r2SCAN+rVV10 predicts that monoclinic (P21/c) HfO2 with N on 3.12% of the anion sites and compensating vacancies on 1.56% of the O sites (clamped to the polar phase's (001) plane at -2% biaxial strain, in its own lowest orientation, Hf32O61N2 cell) has a mean Z* of Hf of 5.11 e, a mean Z* of N of -3.09 e and a mean Z* of O of -2.58 e.
r2SCAN+rVV10 gives S-doped monoclinic HfO2 (P21/c) with S on 1.56% of anion sites (Hf32O63S cell at its equilibrium lattice parameters) a mean Z* of Hf of 5.15 e, a mean Z* of O of -2.59 e and a mean Z* of S of -1.89 e.